Q: What does r²SCAN give for Tl$_{11}$Cd$_{2}$Rb$_{5}$ (space group #38) (structure optimized with r2SCAN, axes chosen so that b > c > a)?
A: The ballistic conductance per unit area across the (111) plane is 0.202 ×10¹⁵ S/m².

Q: What does RPBE//r²SCAN+rVV10 give for the reaction N-AlEt2* + N2H4 → N-AlEt(NHNH2)* + C2H6 (co-reactant's ligand exchange; following N-H* + AlEt3 → N-AlEt2* + C2H6; the grafted Al is bonded to one N and one NH2 of the surface) on AlN(10-10), with one NH2 on each top Al and one H on each top N (0.93 nm² cell) (remark: r2SCAN+rVV10 missed its lab check on barriers)?
A: The forward reaction barrier from the adsorbed state is 0.90 eV, the transition-state energy relative to the separated reactants is 0.91 eV and the reverse barrier from the adsorbed products is 2.16 eV.

Task: estimate the HSE06 ΔSCF on r²SCAN+rVV10 geometries result for a surface In atom (bonded to 4 O, and to O of the adsorbate; 1.2 Å below the adsorbate-free surface's top heavy atom) beside intact adsorbed RuO4 on bare amorphous InGaZnO4 (coverage 0.86 per nm²) (remark: its lab check passed, but had no case like this; one small patch, and a learned potential made the glass; its calibration, in a metal, may not carry over).
Answer: BE(In 3d5/2) relative to E$_{vac}$ of the surface prior to adsorption (single-line experimental calibration) 450.73 eV

Q: What does RPBE//r²SCAN+rVV10 give for the reaction O-H* + HfCp2Me2 → O-Hf(C5H5)2Me* + CH4 (first ligand exchange) on α-cristobalite SiO$_{2}$(101) with single silanols (one OH per surface Si) at 4.9 per nm² (slab model with a 1.63 nm² lateral cell) (remark: not checked against measurements)?
A: The ΔE$_{ads}$ before reaction (negative if bound) is 0.28 eV, the energy of the separated products relative to the separated reactants is -1.71 eV, the reaction energy excluding product desorption (separated reactants to adsorbed products) is -1.60 eV and the energy needed to release the adsorbed product into the gas phase is -0.10 eV.

Q: What does scalar-relativistic CCSD(T) give for an isolated pair of neutral Cu and W atoms (lowest electronic state found, head-on collision, by centre-of-mass energy) (remark: not checked against measurements; lacks spin-orbit coupling, which matters here; less sure, as one determinant describes the pair poorly)?
A: The distance of closest approach r$_{0}$ at E = 1 eV is 1.850 angstrom, the distance of closest approach r$_{0}$ at E = 3 eV is 1.740 angstrom and the distance of closest approach r$_{0}$ at E = 100 eV is 1.076 angstrom.

Q: What does r²SCAN + Boltzmann transport with a constant mean free path give for delta′-niobium nitride (space group #194) (r²SCAN geometry) (remark: this method missed its lab check; a component's sign depends on the scattering that is assumed)?
A: The low-field Hall coefficient R$_{0}$ for H ∥ a at T = 295 K is 5.51 ×10⁻¹⁰ m³/C, the R$_{H}$ (ordinary, B → 0, B ∥ c, T = 295 K, negative if electron-like) is 3.54 ×10⁻¹⁰ m³/C and the direction-averaged ordinary low-field Hall coefficient R$_{H}$ at 295 K (negative for electrons) is 4.86 ×10⁻¹⁰ m³/C.

Q: What does rev-vdW-DF2//r²SCAN+rVV10 give for the etch step PF3(g) → F (on 1 Zr) + PF2 (on 1 O and 2 Zr) (PF3 breaking its P-F bond) on bare ($\bar{1}$11) surface of monoclinic ZrO$_{2}$ (simulation box with 1.33 nm² in-plane area) (remark: not checked against measurements; the path starts from an adduct; the saddle covers only a later part of the step)?
A: The ΔE‡ relative to the adsorbed reactants is 0.05 eV, the transition-state energy relative to the separated reactants is -1.21 eV and the overall forward barrier (maximum energy rise between any two states in reaction order) is 0.05 eV.

Task: estimate the ωB97M-V//ωB97X-D3(BJ) result for WCl$_{5}$ + SiHCl$_{3}$ → W(SiCl$_{3}$)Cl$_{4}$ + HCl (silylation, gas phase) (remark: not checked against measurements; strong spin-orbit coupling is left out).
Answer: enthalpy change of the reaction at 298 K 72.4 kJ/mol, Gibbs free energy of reaction at 100 °C and 1 bar 80.1 kJ/mol, Gibbs free energy of reaction at 200 °C and 1 bar 82.4 kJ/mol, Gibbs free energy of reaction at 300 °C and 1 bar 84.6 kJ/mol and Gibbs free energy of reaction at 400 °C and 1 bar 86.8 kJ/mol

Task: estimate the transition-state theory on ωB97M-V//r²SCAN+rVV10 result for MoF6 adsorbed on amorphous TiO$_{2}$ surface with an OH density of 4.1 nm⁻² (in-plane cell area 1.46 nm², pressure of the gas 10 Pa) (remark: not checked against measurements; one patch of a glass that a learned potential made).
Answer: log10 of the equilibrium site occupancy (fraction of sites) by the intact molecule at 250 °C, neglecting reactions -5.8

Q: What does r²SCAN-D4/SMD//B3LYP-D4 give for the aqueous cleavage of the Si-N bond of Si(OH)3-N(SiH3)2 (a cluster model of silicon nitride) by OH⁻ (3 further explicit waters, etchant at 1 mol/L, an alternative to the lowest path found, associative path) (remark: this method missed its lab check; ωB97M-V's Si-N barriers are far below those from measured etch rates)?
A: The Gibbs energy of activation at 25 °C taken as the largest increase from the reactants or any preceding minimum is 84.7 kJ/mol.

Q: What does rev-vdW-DF2 give for the dissociation of adsorbed SiF$_{3}$ into adsorbed SiF$_{2}$ and adsorbed F on the Ru/Si-terminated (110) surface of CsCl-type RuSi?
A: The d$_{TS}$(Si-F), breaking bond is 3.03 angstrom, the magnitude of the TS imaginary frequency with the slab atoms held fixed is 18 cm⁻¹, the net QTAIM charge on the adsorbate in the transition state is -0.57 e and the zero-point energy contribution to the forward activation barrier is -0.03 eV.

Q: What does HSE06 ΔSCF on r²SCAN+rVV10 geometries give for an O atom (in H2O, which has no bond to the surface; bonded to 2 H) of reacted H2O2 (split into H2O (with no bond to the surface) and O (on Si)) on CH$_{3}$–Si(111) with 100% coverage of the atop sites (θ = 0.87 nm⁻²) (remark: other products may be lower; less sure, as electrons probably drifted into a level that the hole pulls down)?
A: The BE(O 1s) relative to E$_{vac}$ of the surface prior to adsorption (single-line experimental calibration) is 537.99 eV.